Computed values

[PBEsol] tetragonal TiNbCo2 (No. 123): volume = 13.4 Å³ per atom
[PBEsol] rhombohedral CaSiGe (11-20) surface (No. 160), d_slab = 5.8 Å: surface energy = 0.94 J/m²
[HSE06@PBE] orthorhombic ordered Na0.5Li0.5O4Cl (No. 38): computed band gap = 7.49 eV
[PET-OMAD-S (machine-learned potential)] orthorhombic W2MoSi6 (No. 21) (remark: without LO-TO splitting): highest zone-center phonon frequency = 410 cm⁻¹